Simulation summary

Calculations on half-Heusler ThRhSb with optB86b-vdW yield a ρ_calc of 10.15 g/cc and an energy relative to competing phases of -50 meV per atom.